Computed values

We ran r2SCAN on a neutral V_Ag center (site 1 of 4) in CuAg3 in P4/mmm (Cu-rich limit, 32-atom supercell) and found that its energy of formation is 1.21 eV. We ran DD-RSH-CAM on Sb substituting for Te (next to 2 Cd, 1 Mg and 1 Zn) in Mg2CdZnTe4 in Cm (1 in 16) and found that its calculated width of the largest electronic gap close to E_F is 1.517 eV and its calculated ε(lowest unoccupied) − ε(highest occupied) is 0.000 eV. When the (100) facet of CuPtW in P4/nmm (4.1-Å-thick slab) is calculated with vdW-DF, the E_vac − E_F is 4.29 eV. When a nanosheet of CaFAt in P4/nmm (1 layer thick) is calculated with r2SCAN+D3(BJ), the cleaving energy is 0.26 J m-2. We ran HSE06 on Sn2Pb2Se2STe in Pmm2 (remark: doubtful: it includes the strain energy of another functional's geometry) and found that its E_mix (ref. Pb2Sn2S3Te and Pb2Sn2Se3Te, both Pmm2) is -4.049 meV/atom. When the (100) facet of Ga5Co2La in Immm (4.0-Å-thick slab) is calculated with PBEsol, the mean density of states in a window of roughly ±0.2 eV centred on E_F is 0.724 states/eV per atom. When a neutral V_Co center (next to 12 Co, 3 Mo and 1 Ta) in NiCo8MoTa2 in P3m1 (36-atom supercell, elemental reference states) is calculated with PBEsol, the energy of formation is 2.24 eV. We ran MACE-MPA-0 (machine-learned potential) on a vanadium atom occupying an iron lattice site in a sheet of NiFe2Te2 (1/8 substitution) and found that its energy of substitution is -0.69 eV. When a neutral V_As center (site 2 of 4) in Pd4Zr2HfAs4 in P1 (33-atom supercell) is calculated with optB88-vdW, the mean density of states in a window of roughly ±0.4 eV centred on E_F is 0.352 states/eV per atom. When a Sb_Pb center (site 1 of 2) in SnPb3Se4 in Pmn2_1 (1/12 substitution) is calculated with WC (remark: doubtful: it includes the strain energy of another functional's geometry), the energy of substitution is 1.17 eV. When the (010) facet of GaIn3P3Sb in Amm2 (12.5-Å-thick slab) is calculated with r2SCAN, the conduction band minimum below the vacuum level is 4.21 eV. We ran r2SCAN+rVV10 on a nanosheet of MoWS2Te2 in Pm (2-layer slab) (remark: doubtful) and found that its ionization potential (IP) is 6.01 eV. We ran r2SCAN on a Cd_Cu center in ZnCu2AgSc4 in R-3m (1/8 substitution) and found that its energy of substitution is -0.07 eV. When a F_P center in molybdenum phosphide (MoP) in P3m1 (1/18 substitution) is calculated with r2SCAN, the energy of substitution is 0.95 eV. We ran r2SCAN on the (110) facet of RuHfSc4 in P4/mmm (9.0-Å-thick slab) and found that its E_vac − E_F is 3.43 eV. When Al3Ga2N2P3 in P1 is calculated with r2SCAN, the cell length a is 3.560 angstrom, the length of lattice vector b is 4.930 angstrom and the unit-cell edge length c is 9.573 angstrom. When a neutral V_Zn center in AlIn3Zn2O8 in R-3m (28-atom supercell, elemental reference states) is calculated with PBEsol, the energy of formation is 6.26 eV. When a neutral Sr_i center in AuSr6N in C2/m (32-atom supercell, elemental reference states) is calculated with SOGGA (remark: doubtful: it includes the strain energy of another functional's geometry), the energy of formation is 1.34 eV. We ran HSE06 on a neutral V_Si center in Cu6ScSi2 in P4/mmm (36-atom supercell, elemental reference states) (remark: doubtful: it includes the strain energy of another functional's geometry) and found that its energy of formation is 1.34 eV. When the (010) facet of ScLa3O6 in Amm2 (4.7-Å-thick slab) is calculated with r2SCAN+D3(BJ) (remark: doubtful: the cell's symmetry or starting geometry may have kept it from a lower structure), the E_surf is 2.21 J m-2. We ran LDA on CaAgGa3 in Fmm2 and found that its mean density of states in a window of roughly ±0.4 eV centred on E_F is 0.346 states/eV per atom. We ran LDA on a neutral Nb vacancy (site 3 of 3) in Nb10Si6C in P-31m (34-atom cell) and found that its mean density of states in a window of roughly ±0.4 eV centred on E_F is 0.484 states/eV per atom. We ran PBEsol on a neutral Al vacancy (site 1 of 9) in PtNiAl3 in P3m1 (45-atom cell) and found that its mean density of states in a window of roughly ±0.4 eV centred on E_F is 0.283 states/eV per atom. We ran HISS on the (100) facet of NaFrH2 in P4/nmm (4.5-Å-thick slab) and found that its calculated band gap is 3.96 eV. We ran r2SCAN on AgGdSi in P-62m and found that its magnetization M is 2.35 Bohr magnetons per atom. We ran r2SCAN on a Zn_Mg center in SnAu3La3Mg2 in Amm2 (1/8 substitution) and found that its energy of substitution is 0.22 eV. When a Ga_Zn center in InZnLaMg in F-43m (1/8 substitution) is calculated with LDA, the calculated ε(lowest unoccupied) − ε(highest occupied) is 0.000 eV. We ran optB88-vdW on Sn2Zr2S7Se in Pm and found that its calculated ε(lowest unoccupied) − ε(highest occupied) is 0.031 eV. When GaMnPtBa in Cm is calculated with HSE12s, the magnetization M is 1.07 Bohr magnetons per atom. We ran r2SCAN on the (110) facet of Mo3Ti in Fm-3m (8.8-Å-thick slab) and found that its E_surf is 2.71 J m-2. When Al2GaIn5As8 in Amm2 is calculated with LDA (remark: doubtful: the gap is so narrow that the bands may be crossed or inverted), the calculated band gap is 0.03 eV. When the (101) facet of Ga3NbTi4 in I4/mcm (9.0-Å-thick slab) is calculated with PBEsol, the calculated band gap is 0.00 eV.